First-principles data

CHC adsorbed on Ni/Si-terminated NiSi(111) precovered with 13.0 Si per nm², 1.16 nm² cell | rev-vdW-DF2 | shortest bond from adsorbate C to surface Si: 1.81 Å | C-C bond length within the adsorbate: 1.47 Å | C-H bond length within the adsorbate: 1.10 Å
chain-C6 adsorbed on Si-terminated NiSi2(111), chain-C6: a chain of bare carbon atoms | rev-vdW-DF2 (remark: the surface itself rearranges) | shortest bond from adsorbate C to surface Si: 1.83 Å | shortest bond from adsorbate C to surface Ni: 2.01 Å | longest C-C bond length within the adsorbate: 1.46 Å